First-principles data

HSE06 on r²SCAN+rVV10 geometries run on layered hexagonal (held flat) AlN with Mg on 25% of the cation sites and Zr on 25% of the cation sites, with the dopants confined to every second basal plane, stress-free, Al24Mg12Zr12N48 cell (remark: not checked against measurements) finished: highest occupied level relative to that of the wurtzite phase, aligned at the anions = -0.20 eV, conduction band minimum relative to that of the wurtzite phase, anion-aligned = 0.35 eV
HSE06 on r²SCAN+rVV10 geometries run on ZnO:La with compensating cation vacancies, layered hexagonal with the layers fixed flat, cation-site fractions 4.17% La and 2.08% vacant, cell and ions relaxed to zero stress, single Zn45La2O48 SQS cell (remark: not checked against measurements) finished: highest occupied level relative to that of the wurtzite phase, aligned at the anions = 0.03 eV, conduction band minimum relative to that of the wurtzite phase, anion-aligned = 0.03 eV